Computed values

Within mBEEF, the (100) Co3Ni surface (space group Pmmn) (6.0 Å thick layer) (remark: doubtful: it includes the strain energy of another functional's geometry) is found to have a surface energy of 1.99 J/m2.
the (11-20) AgBr3 surface (space group R-3m) (12.5 Å thick layer) was studied in HSEsol (remark: doubtful: it includes the strain energy of another functional's geometry), where its surface energy equals 0.10 J/m2.
the (100) Ag4Zn5 surface (space group I4/mmm) (16.5 Å thick layer) was studied in HSE06 (remark: doubtful: it includes the strain energy of another functional's geometry), where its surface energy equals 1.04 J/m2.
Within WC, the (100) Mg2Cd2HgTe5 surface (space group Imm2) (4.6 Å thick layer) (remark: doubtful: it includes the strain energy of another functional's geometry) is found to have a surface energy of 0.30 J/m2.
Within EAM (force field), the (0001) PdAu3 surface (space group P63/mmc) (9.4 Å thick layer) is found to have a surface energy of 1.05 J/m2.
Within HSE06, the (010) ScZr5Rh6 surface (space group Cmmm) (13.8 Å thick layer) (remark: doubtful: it includes the strain energy of another functional's geometry) is found to have a surface energy of 1.44 J/m2.
the (010) SrCaAg surface (space group C2/m) (8.7 Å thick layer) was studied in PBEsol, where its surface energy equals 0.60 J/m2.
Within HSE06, the (001) dimolybdenum carbide surface (space group Pnnm) (10.5 Å thick layer) (remark: doubtful: it includes the strain energy of another functional's geometry) is found to have a surface energy of 3.39 J/m2.
Within PBEsol, the (001) surface of CaIn2Ir4Sn4 (space group I-42m) (9.6 Å film) is found to have a surface energy of 1.58 J/m2.
Within r2SCAN, the (110) surface of Mg2Rh3In (space group P4/mmm) (6.6 Å film) is found to have a surface energy of 1.67 J/m2.
Within HSE12, the (010) Cu2AsSe2S surface (space group Cmc21) (11.0 Å thick layer) (remark: doubtful: it includes the strain energy of another functional's geometry) is found to have a surface energy of 0.09 J/m2.
Within r2SCAN, the (11-20) MgTi2C surface (space group R-3m) (9.2 Å thick layer) is found to have a surface energy of 2.25 J/m2.